Simulation summary

MgV4O4(PO4)4 (P-1); r²SCAN+U; saturation magnetization: 0.072 T
PdMgNaCl6 (C2/c); r²SCAN; saturation magnetization: 0.055 T
Nb2TaFeSe10 (Pm); r²SCAN+rVV10; saturation magnetization: 0.091 T; spin polarisation at the Fermi level: 35 %
AlCo4Fe (C2/m); r²SCAN; saturation magnetization: 1.64 T; spin polarisation at the Fermi level: -60 %
ordered Ba0.75Sr0.25 (P4/mmm); r²SCAN; saturation magnetization: 0.007 T; spin polarisation at the Fermi level: 19 %
VNi2Rh5 (Fmm2); r²SCAN; saturation magnetization: 0.35 T; spin polarisation at the Fermi level: -28 %
Y4PdIn (F-43m); r²SCAN; saturation magnetization: 0.043 T; spin polarisation at the Fermi level: 26 %
VPbBr4 (C2/m); r²SCAN+U+rVV10; saturation magnetization: 0.19 T
MnY6As2 (P-62m); r²SCAN+rVV10; saturation magnetization: 0.071 T; spin polarisation at the Fermi level: 32 %
MnLi2Na2O4 (C2/m); r²SCAN+U; saturation magnetization: 0.37 T
Ni3Fe5 (Fmmm); r²SCAN; saturation magnetization: 2.06 T; spin polarisation at the Fermi level: -59 % [experimental value: Fe0.625Ni0.375 (alloy): saturation moment per atom = 1.914 μB (2 K, mean moment, mainly fcc)]
MgFe2P2O8 (C2/c); r²SCAN+U; saturation magnetization: 0.31 T
CrW3B4 (Amm2); r²SCAN; saturation magnetization: 0.27 T; spin polarisation at the Fermi level: 4 %
CoMnSi2 (P21); r²SCAN; saturation magnetization: 0.54 T; spin polarisation at the Fermi level: -68 %
V2Se3 (C2/c); r²SCAN; saturation magnetization: 0.46 T; spin polarisation at the Fermi level: 100 %
MoLiNaBr6 (P-31c); r²SCAN+U+rVV10; saturation magnetization: 0.095 T
C24H24Cl2CuN8O10 (P-1); r²SCAN+rVV10; saturation magnetization: 0.017 T
Pu2K3O7 (Cmc21); r²SCAN+U; saturation magnetization: 0.059 T
NiFe2P2O8 (P21/c); r²SCAN+U; saturation magnetization: 0.16 T
Co3Mg2 (C2/m); r²SCAN; saturation magnetization: 0.82 T; spin polarisation at the Fermi level: -51 %
Zr2CrNa2S6 (C2/m); r²SCAN; saturation magnetization: 0.10 T; spin polarisation at the Fermi level: -44 %
CoZnEu2O2S2 (P3m1); r²SCAN; saturation magnetization: 0.90 T; spin polarisation at the Fermi level: 100 %
Rh2Pd3 (R-3m); r²SCAN; saturation magnetization: 0.10 T; spin polarisation at the Fermi level: 6 %
SnMn2CdO6 (R3); r²SCAN+U; saturation magnetization: 0.81 T
Y13Gd3O24 (P1); r²SCAN; saturation magnetization: 0.14 T
MoZr2O6 (P-1); r²SCAN+U; saturation magnetization: 0.23 T
PuBaCl5 (C2/c); r²SCAN+U; saturation magnetization: 0.22 T
Sn2Ir3Zr2 (R3m); r²SCAN; saturation magnetization: 0.086 T; spin polarisation at the Fermi level: 86 %
TiBi2Tl3Te6 (C2/m); r²SCAN+rVV10; saturation magnetization: 0.029 T
Co12Y2Si7 (P-6); r²SCAN; saturation magnetization: 0.17 T; spin polarisation at the Fermi level: 31 %
Ti6InC (R-3); r²SCAN; saturation magnetization: 0.072 T; spin polarisation at the Fermi level: 7 %
GaRu8Fe4Si3 (R-3m); r²SCAN; saturation magnetization: 0.88 T; spin polarisation at the Fermi level: 78 %